Q: What does r2SCAN give for Cd on the In site (CdIn) (9-fold site) in In₃Sr₂ (space group C2/m) (1 in every 18 substituted)?
A: The substitution energy is 0.38 eV.

Task: estimate the SOGGA result for As on the Sn site (AsSn) in Sn₂Ir (space group Fm3̄m) (1 in every 16 substituted) (remark: doubtful: it includes the strain energy of another functional's geometry).
Answer: substitution energy 0.40 eV

Q: What does PBEsol give for Au substituting for Hg in Cs2HgSnTe4 (space group I-42m) (1 in 4)?
A: The substitution energy is 1.03 eV.

Task: estimate the PBEsol result for Zn substituting for Pt in Pt2Si (space group I4/mmm) (1 in 16).
Answer: substitution energy 1.54 eV

Q: What does LDA give for In on the Zr site (InZr) in ZrS₃ (space group P2₁/m) (1 in every 8 substituted) (remark: doubtful: it includes the strain energy of another functional's geometry)?
A: The substitution energy is 5.27 eV.

Q: What does r2SCAN give for Be substituting for Ge in rutile GeO2 (space group P42/mnm) (1 in 8)?
A: The substitution energy is 3.20 eV.

Q: What does PET-OMat-S (machine-learned potential) give for Co on the Si site (CoSi) (site 1 of 3) in Ta₅Si₃ (space group Fmmm) (1 in every 12 substituted)?
A: The substitution energy is 1.43 eV.

Task: estimate the PBEsol result for a rubidium-on-potassium substitution (next to 4 K, 3 Mg and 4 Sn) in K4MgCdSn2 intermetallic (space group P-6m2) (site fraction 1/16).
Answer: substitution energy 0.10 eV

Q: What does r2SCAN+D3(BJ) give for Bi on the S site (BiS) in AgPS (space group Pnma) (1 in every 8 substituted) (remark: doubtful: it includes the strain energy of another functional's geometry)?
A: The substitution energy is 1.85 eV.

Q: What does MS-B86bl give for Nb on the W site (NbW) in Ti₂WHfO₈ (space group P4̄m2) (1 in every 4 substituted) (remark: doubtful: it includes the strain energy of another functional's geometry)?
A: The substitution energy is -3.15 eV.

Task: estimate the SOGGA result for Ge on the Sb site (GeSb) in AlHf₄C₂Sb (space group P6̄m2) (1 in every 4 substituted).
Answer: substitution energy -0.34 eV

Task: estimate the PET-OMAD-S (machine-learned potential) result for Sn on the Al site (SnAl) in A15 AlMo₃ (1 in every 8 substituted).
Answer: substitution energy 0.97 eV